cadmium germanium phosphide chalcopyrite(116) surface; r2SCAN+rVV10; surface energy σ 0.92 J m⁻²
C$_{3}$O$_{2}$Ti$_{6}$(001) surface (space group No. 12); r²SCAN; surface energy σ 1.95 J m⁻²